First-principles data

bare TiN(100) surface, reaction Ru(tmm)(CO)3 → Ru(tmm)(CO)2* + CO* (Ru(tmm)(CO)3 = tricarbonyl(trimethylenemethane)ruthenium) at a full inhibitor layer of (dimethylamino)dimethyl(octyl)silane (bound by SiMe2(nOct)(NMe2) → SiC12H28N* + ½ H2; 1.1 per nm²), 1.78 nm² supercell by optB88-vdW//r2SCAN+rVV10 (remark: not checked against measurements; other bonds change too) → E(adsorbed products) − E(separated reactants) -0.60 eV
bare amorphous HfO2, reaction Ru(tmm)(CO)3 → Ru(tmm)(CO)2* + CO (Ru(tmm)(CO)3 = tricarbonyl(trimethylenemethane)ruthenium), 1.19 nm² cell by HSE06-D3(BJ)//r2SCAN+rVV10 (remark: not checked against measurements; one patch of a glass that a learned potential made) → E(adsorbed products) − E(separated reactants) -0.63 eV, energy of the separated products relative to the separated reactants -0.32 eV, desorption energy of the gaseous by-product 0.31 eV